Simulation summary

crystal & space group & method & result \\
\hline
Ca3 Cu2 Ni1 O16 P4 & P2$_1$, monoclinic & r2SCAN+U & closest P–O contact distance 1.51 angstrom; closest Cu–O contact distance 1.89 angstrom; closest Ni–O contact distance 2.00 angstrom; closest Ca–O contact distance 2.29 angstrom \\
alpha-P$_4$S$_4$ & C2/c, monoclinic & r2SCAN+rVV10 shifted to the HSE06 gap & static refractive index n(0) 2.47; clamped-ion dielectric permittivity ε(∞) 6.12; index of refraction at 589 nm 2.62; optical birefringence (λ → ∞) 0.044; birefringence Δn at 589 nm 0.072; Abbe number V$_d$ 12 \\
Au4 Ga3 Sn1 Sr2 & P$\bar{4}$m2, tetragonal & r2SCAN & average Sr Bader charge 1.45 e; average Au Bader charge -1.05 e; average Ga Bader charge 0.33 e; average Sn Bader charge 0.30 e \\
Co1 Fe1 P2 Sc1 & I$\bar{4}$m2, tetragonal & r2SCAN & average Bader volume per Sc atom 10.2 Å3; average Bader volume per Fe atom 10.8 Å3; average Bader volume per Co atom 10.9 Å3; average Bader volume per P atom 15.3 Å3 \\